Calculated properties

Q: What does r2SCAN give for tetragonal ZrPtAg (I4mm, no. 107)?
A: The main component Vzz of the EFG tensor at Pt is -16.9 ×10²¹ V/m² and the ηQ(Pt) is 0.00.

Q: What does r2SCAN give for Ca2MgPt2 (C2/c)?
A: The main component Vzz of the EFG tensor at Pt is -33.3 ×10²¹ V/m² and the ηQ(Pt) is 0.25.

Task: estimate the r2SCAN result for tetragonal Rh₄PtIn₅ (P4/mmm, no. 123).
Answer: main component Vzz of the EFG tensor at Pt 4.08 ×10²¹ V/m² and ηQ(Pt) 0.00

Q: What does r2SCAN give for orthorhombic Ca₃Au₂Al₉ (Immm, no. 71)?
A: The main component Vzz of the EFG tensor at Au is -8.01 ×10²¹ V/m², the ηQ(Au) is 0.69, the Au quadrupolar coupling constant CQ (absolute value) is 106 MHz and the highest NQR transition frequency for Au is 57.1 MHz.

Q: What does r2SCAN give for Au2Al2Bi (I4/mmm)?
A: The main component Vzz of the EFG tensor at Au is -14.7 ×10²¹ V/m², the ηQ(Au) is 0.00, the Au quadrupolar coupling constant CQ (absolute value) is 194 MHz and the highest NQR transition frequency for Au is 97.2 MHz.

Task: estimate the r2SCAN result for tetragonal CeIr₄B₄ (P4₂/n, no. 86).
Answer: main component Vzz of the EFG tensor at Ir -11.9 ×10²¹ V/m², ηQ(Ir) 0.87, Ir quadrupolar coupling constant CQ (absolute value) 235 MHz and highest NQR transition frequency for Ir 131 MHz

Task: estimate the r2SCAN result for MgAuZn11 (C2/m).
Answer: main component Vzz of the EFG tensor at Au 7.71 ×10²¹ V/m² and ηQ(Au) 0.39

Q: What does r2SCAN give for Hf2AuGa2 (P4/mbm)?
A: The main component Vzz of the EFG tensor at Au is -6.42 ×10²¹ V/m² and the ηQ(Au) is 0.00.

Task: estimate the r2SCAN result for La2IrPdGe4 (Amm2).
Answer: main component Vzz of the EFG tensor at Ir 4.23 ×10²¹ V/m², ηQ(Ir) 0.69, Ir quadrupolar coupling constant CQ (absolute value) 83.4 MHz and highest NQR transition frequency for Ir 44.9 MHz

Task: estimate the r2SCAN result for Ti2Pd2Pt (Cmcm).
Answer: main component Vzz of the EFG tensor at Pt -8.63 ×10²¹ V/m² and ηQ(Pt) 0.84

Task: estimate the r2SCAN result for hexagonal Mg₆AuGa₂ (P6̄2m, no. 189).
Answer: main component Vzz of the EFG tensor at Au 15.7 ×10²¹ V/m², ηQ(Au) 0.00, Au quadrupolar coupling constant CQ (absolute value) 207 MHz and highest NQR transition frequency for Au 104 MHz

Q: What does r2SCAN give for La3PdPt2Sn3 (P-62m)?
A: The main component Vzz of the EFG tensor at Pt is 37.7 ×10²¹ V/m² and the ηQ(Pt) is 0.00.